Simulation summary

clean anatase-TiO₂(101) slab, surface O atom (bonded to 2 Ti, and to Ga of the adsorbate; level with the adsorbate-free surface's top heavy atom) beside intact adsorbed GaEt3, θ = 0.86 nm⁻² by PBEsol ΔSCF on r2SCAN+rVV10 geometries (remark: its lab check passed, but had no case like this) → core-level O 1s binding energy (from the vacuum level of the adsorbate-free surface, calibrated to one measured line) 535.80 eV, core-level O 1s binding-energy shift (relative to the substrate's own line) 0.13 eV
bare Ta(110) slab, Mg atom (in C10H8Mg; bonded to 7 C, and to 3 Ta of the surface) of reacted MgCp2 (split into C10H8Mg (on Ta) and 2 × H (on Ta)), θ = 0.81 nm⁻² by RPBE ΔSCF on r2SCAN+rVV10 geometries (remark: not checked against measurements; other products may be lower) → core-level Mg 2p3/2 binding-energy shift (relative to Mg bonded to 10 C in gaseous MgCp2, after adding the adsorbate-free surface's work function) -1.50 eV
Ti2AlC (space group P63/mmc), N migration by the interstitial mechanism, in the fastest direction, within the (001) plane, under 1 bar each of NH3 and H2, as if the solution stayed dilute and no compound formed by r2SCAN + harmonic transition-state theory (remark: not checked against measurements; reaching this path from the most stable site may cost more; beyond the dilute limit, so only a formal value) → log10 of the permeability in atoms/(m s) (100 °C) 15.4, log10 of the permeability in atoms/(m s) (400 °C) 19.2, log10 of the permeability in atoms/(m s) (800 °C) 21.2
hydroxylated monoclinic ZrO2(-111), with 4.5 bridging OH per nm², N atom (in C12H29N3Ta; bonded to 2 C and Ta; N-C 1.47 to 1.48 Å, N-Ta 2.03 Å) of the adsorbed product of the step O-H* + Ta(NtBu)(NEt2)3 → O-Ta(NtBu)(NEt2)2* + HNEt2, coverage 0.75 per nm² by HSE06 ΔSCF on r2SCAN+rVV10 geometries (remark: not checked against measurements; the product may have lower forms) → core-level N 1s binding-energy shift (relative to N bonded to 2 C and Ta in gaseous Ta(NtBu)(NEt2)3) -0.18 eV
gaseous SbCl2(OtBu)⁺, doublet, cation of: (tert-butoxo)dichloroantimony by ωB97X-D3(BJ) (remark: the ion is at best metastable) → Hirshfeld charge on the Sb atom 0.67 e, least positive Hirshfeld charge on one Cl atom -0.07 e, most positive Hirshfeld charge on one Cl atom -0.06 e, Hirshfeld charge on the tert-butoxo ligand 0.47 e, Hirshfeld spin population on the Sb atom 0.03, lowest Hirshfeld spin population on one Cl atom 0.00
uncovered (0001) surface of the hexagonal phase of La₂O₃, ordered monolayer of the amine C6H7N (R-NH2 → RNH2*, R = phenyl), molecules packed at 3.74 per nm², 2 to a cell by r2SCAN+rVV10 on rev-vdW-DF2 geometries (remark: this kind of calculation missed its lab check; such changes were mostly too negative) → change in work function on coating (the step in the vacuum level, with no band bending) -0.49 eV
W(CH₃)Br₄(a) → WBr₄(a) + CH₃(a) on the tungsten (110) surface by harmonic transition-state theory on optB88-vdW//rev-vdW-DF2 (remark: the same calculation in rev-vdW-DF2 missed its lab check on barriers; the saddle has no imaginary mode on a rigid slab; further bonds break past the saddle) → log10 of the forward rate constant in s⁻¹ (200 °C) 12.1, log10 of the forward rate constant in s⁻¹ (300 °C) 12.1, log10 of the forward rate constant in s⁻¹ (400 °C) 12.2
amorphous indium gallium zinc oxide with an atomic ratio of In:Ga:Zn = 2:1:3, O atom (neighbours Ga at 1.86 Å (which has 4 O), Zn at 1.98 Å (4 O), Zn at 2.06 Å (4 O), In at 2.25 Å (6 O)), sample 6, generated by quenching, no defect introduced, smeared by 1 eV, energy axis anchored to the peak position measured for ZnO by r2SCAN with half a core hole (remark: not checked against measurements; a learned potential made the glass) → peak cross-section of the O K-edge absorption (1st of 2 peaks) 1.18 Mb, peak cross-section of the O K-edge absorption (2nd of 2 peaks) 1.14 Mb
GaAl7N8 (space group Cm), Mg on Ga's site, an ordered alloy by DD-RSH-CAM → distance from the Mg atom to its nearest neighbour, N (charge +1) 1.96 Å, displacement of the Mg atom from the lattice site (charge +1) 0.10 Å
zinc-blende BN, (C_{B}–O_{N}) defect complex, charge +1, spin 1/2, about C3v symmetry, nucleus: B with 1 O at 1.53 Å and 3 N at 1.53 to 1.55 Å, 2.91 Å from the atom with the most spin, mean of 3 alike by DD-PBE0 on HSE06 geometries → isotropic ¹¹B hyperfine coupling a -1.23 MHz, axial ¹¹B hyperfine coupling b (A∥ = a + 2b) 1.07 MHz, quadrupole coupling eQVzz/h of ¹¹B 1.34 MHz, net spin on the atom (in its Voronoi cell) 0.001 electrons
TiSi (space group Pnma), interstitial He, most stable site, He next to 4 Ti and 2 Si, He taken from He gas by r2SCAN+rVV10 on rescaled r2SCAN geometries (remark: not checked against measurements) → solution energy (without zero-point energy) 3.88 eV, solution energy (with zero-point energy from r2SCAN) 3.97 eV
amorphous indium gallium zinc oxide with an atomic ratio of In:Ga:Zn = 1:4:1, O atom (of a hydroxyl; neighbours Ga at 1.87 Å (which has 4 O), Ga at 2.15 Å (5 O), In at 2.34 Å (6 O); H at 0.995 Å; 1.0 Å from the defect) at interstitial H (charge +1; as a hydroxyl; nearest metals Ga at 2.2 Å, Zn at 2.4 Å, Ga at 2.7 Å, In at 2.8 Å and In at 2.9 Å) by r2SCAN ΔSCF (remark: a learned potential made the glass; without the cell's charged background, about 0.2 eV higher per unit of positive charge) → core-level O 1s binding-energy shift (relative to its element's mean in the defect-free film) 1.62 eV
non-crystalline In-Ga oxide of metal composition In:Ga = 1:1, O atom (neighbours Ga at 1.84 Å (which has 4 O), Ga at 1.84 Å (3 O), Ga at 2.06 Å (6 O); 3.72 Å from the defect) at an O vacancy holding one H (charge 0; as H on metal; the missing O was bonded to 1 In and 2 Ga; nearest metals Ga at 2.0 Å, Ga at 2.3 Å, In at 2.4 Å, In at 2.7 Å and In at 3.5 Å) by HSE06 on r2SCAN geometries (remark: a learned potential made the glass; this form is never the stable one in HSE06) → net s spin on the atom (in its PAW sphere) 0.005 electrons, net p spin on the atom (in its PAW sphere) 0.074 electrons
Ru (space group Fm3̄m), compressed along the [110] axis, cell otherwise free to relax by r²SCAN (remark: past the first instability in r2SCAN) → volume change (at 16% compressive strain) -3.2 %
atomic H adsorbed on Al-terminated γ-TiAl(110) precovered with 6.6 H per nm², 1.37 nm² cell by rev-vdW-DF2 (remark: the layer has a lower arrangement that the search missed) → net Bader charge on the adsorbate -0.82 e, work function change on adsorption -0.05 eV, highest harmonic wavenumber of the adsorbate 1194 cm-1
non-crystalline Ga-Zn oxide of metal composition Ga:Zn = 5:1, O atom (bonded to 3 Ga; 3.37 Å from the defect) at an O vacancy (charge +2; the missing O was bonded to 3 Ga; nearest metals Ga at 1.8 Å, Ga at 2.0 Å, Ga at 2.4 Å, Ga at 3.2 Å and Ga at 3.2 Å) by r²SCAN (remark: such values missed their lab check; a learned potential made the glass) → quadrupole coupling C_Q of ¹⁷O 6.27 MHz, field-gradient asymmetry η 0.27
IrAl (space group Pm-3m), Al migration by the vacancy mechanism, self-diffusion by RPBE on r2SCAN geometries (remark: not checked against measurements; an upper bound; activation energies built on it missed their lab check) → migration barrier (in all three dimensions) 2.18 eV
monoclinic HfO2 (space group P21/c), Si on Hf's site next to Si on Hf's site, charge -1, spin 1/2, about C1 symmetry, nucleus: O with 1 Si at 1.68 Å and 2 Hf at 2.10 to 2.18 Å, 1.68 Å from the atom with the most spin by HSE (remark: this charge is never the stable one) → isotropic ¹⁷O hyperfine coupling a -49.8 MHz, axial ¹⁷O hyperfine coupling b (A∥ = a + 2b) -9.64 MHz, quadrupole coupling eQVzz/h of ¹⁷O -2.94 MHz, field-gradient asymmetry η 0.59, net spin on the atom (in its Voronoi cell) 0.057 electrons, net s spin on the atom (in its PAW sphere) 0.006 electrons
ZrO₂ on Al₂O₃ (both amorphous), O atom (bonded to 3 Al at 1.78 to 1.84 Å; 3.4 Å from the defect's centre; 4.6 Å into the amorphous Al2O3 from the other interface) at an O vacancy (charge +2; 5.2 Å into the amorphous Al2O3 from the interface) in a stack by HSE06 ΔSCF (remark: atoms' shifts narrowly missed their lab check; one small model of the interface; includes a wider rearrangement of the stack; includes this model's interface dipole) → core-level O 1s binding-energy shift (relative to the mean line inside the amorphous ZrO2 without the defect) 2.07 eV
amorphous indium gallium zinc oxide with an atomic ratio of In:Ga:Zn = 1:2:1, Zn atom (bonded to 3 O and 1 H; to 4 O without the defect; 1.77 Å from the defect) at interstitial H (charge -1; as H on metal; nearest metals Zn at 1.6 Å, Zn at 1.8 Å, Zn at 2.9 Å, In at 3.3 Å and Ga at 3.5 Å) by HSE06 on r2SCAN geometries (remark: such values missed their lab check; a learned potential made the glass; usually not the lowest form at this charge; includes a lasting rearrangement of the glass) → quadrupole coupling C_Q of ⁶⁷Zn 20.1 MHz
Al(hfac)(CH3)2 adsorbed on Al/Cu-terminated θ-CuAl2(101), hfac: hexafluoroacetylacetonate by rev-vdW-DF2 (remark: some starts fell apart, so it may be short-lived) → zero-point energy change on adsorption -0.02 eV, net Bader charge on the adsorbate -1.61 e, work function change on adsorption (one adsorbate per 1.88 nm²) 0.23 eV, highest harmonic wavenumber of the adsorbate 3086 cm-1
otherwise uncovered (110) surface of AlAs, reaction Al(CH3)2* → AlCH3* + CH3* (decomposition of an adsorbed fragment; the group's CH3 moves to a surface Al atom that is bonded to its site, and its Al atom bonds to a surface As atom that is two bonds from its site) at two bonded surface atoms (Al-CH3 and As-Al(CH3)2), slab model with a 1.36 nm² lateral cell by transition-state theory on rev-vdW-DF2//r2SCAN+rVV10 (remark: r2SCAN+rVV10 missed its lab check on barriers; the surface rearranged as it relaxed; this method's largest rise lies between other states) → log10 of the rate constant of crossing the barrier in s⁻¹ (from the start of the path, 400 °C) 11.1, log10 of the rate constant of crossing the barrier in s⁻¹ (from the start of the path, 550 °C) 11.5, log10 of the rate constant of crossing the barrier in s⁻¹ (from the start of the path, 700 °C) 11.8
thermal ALD of iridium from cyclopentadienylbis(ethylene)iridium(I) and NH₃ on Ir(211), doses: 10 Pa for 2 s then 100 Pa for 10 s, with 5 s purges by a mean-field microkinetic model on RPBE//rev-vdW-DF2 (worse than guessing on published processes) (remark: this model missed its lab check; every site acts as a step edge in the model; the precursor already loosens a ligand as it lands; the model has no sink for the precursor's carbon, so any that stays limits growth; self-limited growth, with solid C favoured; not yet steady) → net Ir growth per cycle (200 °C) 0.24 atoms/nm²
near-interfacial V_Si center in an Al₂O₃-on-Si(001) stack, 8.6 Å into the Si from interface 2, the lower (001) face of Si against Al2O3, at a site bonded to 4 Si by TASK (remark: one site in one model; one charge is only metastable; a broken-symmetry spin state; the same calculation in HSE06 missed its lab check) → transition level above valence band of Si (+1/0) -0.08 eV